double perovskite Y2NiMnO6(111) slab, outermost layer 3 O, subsurface O / r2SCAN+U / position of filled surface states above the valence band edge 0.47 eV / unoccupied surface-state position below the conduction band edge 0.51 eV / mean of the two principal surface stresses (tension positive) 1.3 N/m
Ca2SnSe3 (Immm), (001) surface, ending in half a plane of SnSe over CaSe / r2SCAN+rVV10 / position of filled surface states above the valence band edge 0.34 eV / mean of the two principal surface stresses (tension positive) 0.3 N/m
double perovskite Ca2MgWO6(010) slab, outermost layer O, subsurface O / DFT-r2SCAN / position of filled surface states above the valence band edge 0.69 eV / mean of the two principal surface stresses (tension positive) 0.1 N/m
GaZr2(PO4)3(10-14) slab (R-3c), outermost layer ZrO2, subsurface O / DFT-r2SCAN / position of filled surface states above the valence band edge 1.21 eV / unoccupied surface-state position below the conduction band edge 0.96 eV / mean of the two principal surface stresses (tension positive) 0.5 N/m